trigonal YSc<sub>2</sub>N<sub>3</sub> (#164) by a fit to the RPA's screening (on r²SCAN's bands) -> inverse screening length μ 1.44 Å⁻¹
monoclinic CdZn<sub>2</sub>Te<sub>3</sub> (#9) by a fit to the RPA's screening (on r²SCAN's bands) -> inverse screening length μ 1.15 Å⁻¹
orthorhombic indium(III) chloride (#63) by a fit to the RPA's screening (on r²SCAN's bands) -> inverse screening length μ 1.19 Å⁻¹
rhombohedral Y<sub>3</sub>ScO<sub>6</sub> (#148) by a fit to the RPA's screening (on r²SCAN's bands) -> inverse screening length μ 1.40 Å⁻¹
orthorhombic HfSnO<sub>4</sub> (#65) by a fit to the RPA's screening (on r²SCAN's bands) -> inverse screening length μ 1.45 Å⁻¹
GaAlAsP (I212121) by a fit to the RPA's screening (on r²SCAN's bands) -> inverse screening length μ 1.20 Å⁻¹
kyawthuite (bismuth antimonate) by a fit to the RPA's screening (on r²SCAN's bands) -> inverse screening length μ 1.38 Å⁻¹
tetragonal ZnBeTe<sub>2</sub> (#115) by a fit to the RPA's screening (on r²SCAN's bands) -> inverse screening length μ 1.19 Å⁻¹
ZnIn2SnO6 (Ibca) by a fit to the RPA's screening (on r²SCAN's bands) -> inverse screening length μ 1.41 Å⁻¹
chalcopyrite silver gallium telluride by a fit to the RPA's screening (on r²SCAN's bands) -> inverse screening length μ 1.16 Å⁻¹
thortveitite (scandium disilicate) by a fit to the RPA's screening (on r²SCAN's bands) -> inverse screening length μ 1.44 Å⁻¹
monoclinic Ag<sub>2</sub>Zn<sub>3</sub>F<sub>8</sub> (#12) by a fit to the RPA's screening (on r²SCAN's bands) -> inverse screening length μ 1.40 Å⁻¹
monoclinic Mg<sub>2</sub>CdTe<sub>3</sub> (#9) by a fit to the RPA's screening (on r²SCAN's bands) -> inverse screening length μ 1.10 Å⁻¹
tetragonal Ag<sub>2</sub>MgGeS<sub>4</sub> (#82) by a fit to the RPA's screening (on r²SCAN's bands) -> inverse screening length μ 1.24 Å⁻¹
orthorhombic Na<sub>2</sub>PdO<sub>2</sub> (#71) by a fit to the RPA's screening (on r²SCAN's bands) -> inverse screening length μ 1.28 Å⁻¹
triclinic Ag<sub>2</sub>HgGeTe<sub>2</sub>S<sub>2</sub> (#1) by a fit to the RPA's screening (on r²SCAN's bands) -> inverse screening length μ 1.19 Å⁻¹
rhombohedral MgHgTe<sub>2</sub> (#160) by a fit to the RPA's screening (on r²SCAN's bands) -> inverse screening length μ 1.10 Å⁻¹
orthorhombic BeGeN<sub>2</sub> (#33) by a fit to the RPA's screening (on r²SCAN's bands) -> inverse screening length μ 1.47 Å⁻¹
MgIn2S4 (Fd-3m) by a fit to the RPA's screening (on r²SCAN's bands) -> inverse screening length μ 1.25 Å⁻¹
perovskite SrBiO<sub>3</sub> by a fit to the RPA's screening (on r²SCAN's bands) -> inverse screening length μ 1.28 Å⁻¹
Ag2In2GeSe6 (Cc) by a fit to the RPA's screening (on r²SCAN's bands) -> inverse screening length μ 1.18 Å⁻¹
monoclinic YWN<sub>3</sub> (#15) by a fit to the RPA's screening (on r²SCAN's bands) -> inverse screening length μ 1.35 Å⁻¹
hexagonal In<sub>2</sub>TeSe (#187) by a fit to the RPA's screening (on r²SCAN's bands) -> inverse screening length μ 1.14 Å⁻¹
Na24Er7BiBr48 (P-1) by a fit to the RPA's screening (on r²SCAN's bands) -> inverse screening length μ 1.18 Å⁻¹
tetragonal NaAg<sub>4</sub>F<sub>5</sub> (#139) by a fit to the RPA's screening (on r²SCAN's bands) -> inverse screening length μ 1.40 Å⁻¹
tetragonal Rb<sub>2</sub>NaSbSe<sub>4</sub> (#121) by a fit to the RPA's screening (on r²SCAN's bands) -> inverse screening length μ 1.15 Å⁻¹
triclinic In<sub>3</sub>GaAl<sub>8</sub>P<sub>12</sub> (#1) by a fit to the RPA's screening (on r²SCAN's bands) -> inverse screening length μ 1.20 Å⁻¹
monoclinic barium thiosilicate (#11) by a fit to the RPA's screening (on r²SCAN's bands) -> inverse screening length μ 1.25 Å⁻¹
Ga2Si2O7 (C2/m) by a fit to the RPA's screening (on r²SCAN's bands) -> inverse screening length μ 1.47 Å⁻¹
orthorhombic Mg<sub>2</sub>HgSe<sub>3</sub> (#36) by a fit to the RPA's screening (on r²SCAN's bands) -> inverse screening length μ 1.15 Å⁻¹
orthorhombic InAsSe (#62) by a fit to the RPA's screening (on r²SCAN's bands) -> inverse screening length μ 1.19 Å⁻¹
Mg4ZnSe5 (P3m1) by a fit to the RPA's screening (on r²SCAN's bands) -> inverse screening length μ 1.15 Å⁻¹